Simulation summary

formula, functional, result
P-4m2 InGaAs2(100) [zincblende (110)] on P-1 Te3SeO8(001), r2SCAN+rVV10, work of separation per unit area 0.232 J/m2; shortest nearest-neighbor distance across the interface 2.25 angstrom; potential step due to the interface dipole 0.741 eV
sodium (110) [Im-3m] deposited on Hf3AlN (001) [Cmcm], r2SCAN+rVV10, work of separation per unit area 1.13 J/m2; shortest nearest-neighbor distance across the interface 3.08 angstrom; ΔΦ (Na relative to Hf3AlN) -1.07 eV
P42/mnm RuO2(100) on Pm-3n Nb3Sn(110), r2SCAN+rVV10, work of separation per unit area 6.55 J/m2; shortest nearest-neighbor distance across the interface 1.97 angstrom; ΔΦ (RuO2 relative to Nb3Sn) 2.08 eV
In0.75Al0.25P0.9375Sb0.0625–cadmium sulfide heterointerface on a (110) In0.75Al0.25P0.9375Sb0.0625 substrate, HSE06+SOC, valence band step from CdS to In0.75Al0.25P0.9375Sb0.0625 0.987 eV; calculated band gap Eg of In0.75Al0.25P0.9375Sb0.0625 1.64 eV; calculated band gap Eg of CdS 2.10 eV